YAgTe$_2$ in No. 113, Ag-site Sr by HSE -> transition level above valence band (+1/0) 1.43 eV, transition level below conduction band (+1/0) 0.02 eV
Ca3AlN3 in P21/c, Fe on Al's site by r2SCAN with HSE06 band edges -> emission width at 300 K (electron capture at charge +1) 0.57 eV
β-silicon nitride, defect pair of Si-site Ti and a H interstitial defect by PBE0 (remark: some electrons of Ti_Si–H_i(-3) may be the host's own) -> binding energy (positive if they attract) (Ti_Si(-2) + H_i(-1) → Ti_Si–H_i(-3)) -0.27 eV
graphite (carbon) in No. 194, neutral C vacancy, C-rich chemical potential, lattice site 2c, frac. coords. [1/3, 2/3, 0.25] by r2SCAN+rVV10 -> defect formation energy 8.2 eV [measured: C (graphite, P63/mmc): vacancy formation energy = 7 eV]
zinc(II) oxide (ZnO), defect pair of Zn-site Ga and Zn-site Li by HSE (remark: Li_Zn probably holds its hole too weakly here) -> binding energy (positive if they attract) (Ga_Zn(+1) + Li_Zn(-1) → Ga_Zn–Li_Zn(0)) 0.54 eV
Y$_4$ZrN$_5$ (100) surface in No. 87, outermost layer a half-occupied layer of ZrN, subsurface YN by r²SCAN -> surface energy 1.7 J/m²
ErPtSb in F-43m, (311) surface, ending in Er over Sb, from the bulk band edges by HSE (remark: 4f levels left out) -> ionization potential 3.0 eV
cordierite (Mg$_2$Al$_4$Si$_5$O$_{18}$), Si-site P, 4a site (0, 0, 0.25), most favorable growth conditions for the defect by r2SCAN with HSE06 band edges -> formation energy with Fermi level in mid gap 0.34 eV
CuTi(PO$_4$)$_2$ (010) surface in No. 11, outermost layer O, subsurface O and CuTiP$_2$O$_4$, from the bulk band edges by HSE -> electron affinity 5.2 eV
D0c Pt$_3$Al (110) surface, outermost layer a half-occupied layer of Pt, subsurface Pt by r²SCAN -> surface energy 2.1 J/m²
trirutile-type magnesium tantalate, vacancy on the Mg sublattice by r2SCAN with HSE06 band edges -> unpaired electrons (charge +3) 1, unpaired electrons (charge +2) 0.00, unpaired electrons (charge +1) 1, unpaired electrons (charge 0) 0.00, unpaired electrons (charge -2) 0.00
La$_2$GaN$_3$ in No. 15, Ga-site Mg by HSE (remark: further charges may be stable) -> transition level above valence band (0/-1) 0.19 eV, transition level below conduction band (0/-1) 2.44 eV
Mn$_2$Ni$_4$GaAl (100) surface in No. 123, outermost layer MnNi$_2$Ga, subsurface MnNi$_2$Al by r²SCAN -> work function 4.6 eV
CuZn2AlSe4 in I-42m, Cu on Zn's site by DD-RSH-CAM -> transition level above valence band (+1/0) 0.51 eV, transition level below conduction band (+1/0) 2.48 eV, transition level above valence band (0/-1) 1.40 eV, transition level below conduction band (0/-1) 1.59 eV
Mg4TeSe2S in P-4m2, Se vacancy, in the growth that favours it most by r2SCAN+rVV10 with HSE06 band edges (remark: further charges may be stable) -> formation energy with Fermi level in mid gap 1.58 eV
TiP$_2$O$_6$F$_2$ in No. 164 by r2SCAN+rVV10 -> layer strain when freed -0.2 %, layer spacing in the crystal 5.78 Å, shortest contact between layers 3.04 Å
SrSnSi$_3$O$_9$ (11$\bar{2}$0) surface in No. 188, outermost layer SiO$_2$, subsurface O, from the bulk band edges by HSE -> electron affinity 3.3 eV
germanium(II) oxide (GeO) in No. 29, (120) facet, outermost layer Ge, subsurface O by r2SCAN+rVV10 -> empty surface states below conduction bottom 0.42 eV, tensile surface stress averaged over directions -0.4 N/m
m-zirconium oxide, defect pair of Zr-site Ca and O-site F by HSE (remark: the host may rearrange around Ca_Zr–F_O(+1); the host may rearrange around Ca_Zr(0)) -> binding energy (positive if they attract) (Fermi level at the host's own trapped hole's level) 0.59 eV
Cu$_3$VTe$_3$Se (10$\bar{1}$1) surface in No. 160, outermost layer a half-occupied layer of Cu, subsurface Te, from the bulk band edges by r²SCAN -> electron affinity 3.7 eV
Ag2CO3 in P21/m, (11-1) surface, ending in AgO over C by r²SCAN -> outer atoms move out from slab middle (Ag) -0.03 Å, outer atoms move out from slab middle (O) 0.05 Å
ZnAsF5 in C2/c, interstitial Zn, in the growth that favours it most by r2SCAN with HSE06 band edges (remark: further charges may be stable; From another starting structure this defect rearranged the whole cell, so a lower form exists, its energies are upper limits, and its levels may be wrong) -> formation energy with Fermi level in mid gap 1.93 eV
Cr2.25Fe0.75C in Pnma, random alloy by r²SCAN -> volume 10 Å³ per atom
Heusler Ni2TiGa in Fm-3m, neutral Ti vacancy, Ti-rich by r²SCAN -> defect formation energy 1.9 eV
SrCaSe2 in P4/nmm, Li on Sr's site by r2SCAN+rVV10 with HSE06 band edges (remark: further charges may be stable) -> transition level above valence band (0/-1) 0.44 eV, transition level below conduction band (0/-1) 2.55 eV
Sr$_2$ZnP$_2$ in No. 72, P-site C by r2SCAN+rVV10 with HSE06 band edges -> emission width at 300 K (hole capture at charge -1) 0.32 eV
gallium(III) arsenide (GaAs), Ga-site Ru by r2SCAN with HSE06 band edges -> emission width at 300 K (electron capture at charge +1) 0.25 eV
NdMg$_2$Pd$_9$ in No. 123, neutral vacancy on the Pd sublattice, 1c position, (x, y, z) = (0.5, 0.5, 0), palladium-rich environment by r²SCAN -> defect formation energy 1.0 eV
Ca$_2$BN$_2$F (100) surface in No. 62, outermost layer Ca, subsurface F by r²SCAN -> empty surface states below conduction bottom 1.64 eV, tensile surface stress averaged over directions -0.6 N/m
CaRh$_3$B$_2$ (0001) surface in No. 191, outermost layer a half-occupied layer of CaB$_2$, subsurface 3 Rh by r²SCAN -> surface energy 2.1 J/m²
CsSeCN in Pnma, (001) surface, ending in Se over Cs by r2SCAN+rVV10 -> outer atoms move out from slab middle (Se) -0.01 Å
ThRhSb in F-43m, (100) surface, ending in half a plane of Rh over ThSb by r2SCAN+rVV10 -> outer atoms move out from slab middle (Rh) -0.61 Å